{"compound": "NiCp adsorbed on Al/Ni-terminated NiAl(110) precovered with 3.2 I per nm²", "system": "0.94 nm² cell", "method": "rev-vdW-DF2", "remark": "this method missed its lab check on clean surfaces", "formation energy referenced to solid Ni and gas-phase CH₄ and H₂ [eV]": 4.80, "change in E_ads with respect to the pristine surface (positive = less strongly bound) [eV]": -0.15}